Compound, Space group, System, Method, Result
orthorhombic Hf₃TiO₈, No. 21, under biaxial strain of +2% in the (001) plane, PBE, a 5.699 Å; b 10.60 Å; unit-cell parameter c 5.461 Å; theoretical density 7.159 g/cc; mean distance to the closest neighbouring atom 2.021 Å; shortest Ti–X distance (X in the first shell) 1.977 Å
Pt3SSe5, P3m1, +2% biaxial strain in the (0001) plane, PBE+D3(BJ), a 3.816 Å; unit-cell parameter c 13.93 Å; theoretical density 9.571 g/cc; mean distance to the closest neighbouring atom 2.519 Å; shortest Pt–X distance (X in the first shell) 2.470 Å; longest Pt–neighbour distance in the first coordination sphere 2.536 Å